Formula, Space group, Case, Method, Specific surface energy [J m-2]
B2 OsTi(221) slab, Pm-3m, -, r2SCAN meta-GGA, 3.47
La5Si3, P63/mcm, (10-12) surface, DFT-LDA, 0.89
Ho2CuS, Cmcm, (111) surface, r2SCAN meta-GGA, 1.01
orthorhombic sodium copper oxide (Na2CuO2), Immm, (103) slab, r2SCAN meta-GGA, 0.49
orthorhombic Ni-Cu compound Ni5Cu7(061) slab, Cmmm, -, r2SCAN meta-GGA, 1.81
tetragonal Zn8GeSi7Sb16(112) slab, I-4, -, r2SCAN meta-GGA, 0.68
tetragonal Y-Ir-Ga compound Y2IrGa8(101) slab, P4/mmm, -, r2SCAN meta-GGA, 1.13
Zr3O, R-3c, (11-20) surface, r2SCAN meta-GGA, 1.92
rhombohedral Fe-Ga compound Fe8Ga(5-4-13) slab, R-3, -, r2SCAN meta-GGA, 2.47
tetragonal In2TeS4(100) slab, I4/m, -, r2SCAN meta-GGA, 0.24
cubic Hf-Mn-Fe compound HfMnFe4(110) slab, F-43m, -, r2SCAN meta-GGA, 2.31
trigonal yttrium magnesium silicide (YMg2Si2), P-3m1, (10-12) slab, r2SCAN meta-GGA, 0.85
KTlS, P21/m, (101) surface, r2SCAN+rVV10, 0.35
LiMgCuAl, F-43m, (110) surface, DFT (PBEsol), 1.08
cubic copper tantalum telluride (Cu3TaTe4), P-43m, (100) slab, r2SCAN meta-GGA, 0.40
orthorhombic Gd-Fe-Ni compound GdFeNi4(010) slab, Cmmm, -, r2SCAN meta-GGA, 2.06
orthorhombic Cu2GeSeS2(112) slab, Imm2, -, r2SCAN+rVV10, 0.63
tetragonal Fe-Co-Ni compound FeCo4Ni4(100) slab, I4/mmm, -, r2SCAN meta-GGA, 2.54
tetragonal barium rhodium tin oxide (Ba24RhSn7O40), I-4, (110) slab, r2SCAN meta-GGA, 0.66
LiGaSnSe4, I-4, (114) surface, r2SCAN+rVV10, 0.64
Ti3P-type Nb3Si(100) slab, P42/n, -, r2SCAN+rVV10, 2.83
Fe5Al3B2, P4/mbm, (100) surface, r2SCAN meta-GGA, 2.01
spinel Mn2CoO4(110) slab, -, -, r2SCAN+U+rVV10, 1.48
Sc4SiS2, Cmcm, (131) surface, r2SCAN+rVV10, 1.27